First-principles data

With HSE, we obtain for Br3CaK in Cmcm (-0.75% biaxial strain in the (001) plane) a longest Ca–X distance (X = first-shell neighbor) of 2.917 Å and a (001) out-of-plane strain of 0.462 %.
With r²SCAN, we obtain for As3Au4Ba2Ca2P in Cm (at 3 GPa) a longest Ca–X distance (X = first-shell neighbor) of 3.225 Å and a volume change of -4.414 %.
With r²SCAN, we obtain for CaMo2O5 in P21/m (+1.5% biaxial strain in the (100) plane) a longest Ca–X distance (X = first-shell neighbor) of 2.439 Å and a (100) out-of-plane strain of -1.590 %.
Calculations on CaO2 in C2/c (-1.5% biaxial strain in the (001) plane) with r²SCAN yield a longest Ca–X distance (X = first-shell neighbor) of 2.420 Å and a (001) out-of-plane strain of 1.109 %.
Calculations on AuCa2 in Cmce with r²SCAN yield a longest Ca–X distance (X = first-shell neighbor) of 2.957 Å.
Calculations on Ca4Cl5P in C2/m (+1% uniaxial strain along [100]) with r²SCAN yield a longest Ca–X distance (X = first-shell neighbor) of 2.905 Å and a mean ε_trans of -0.179 %.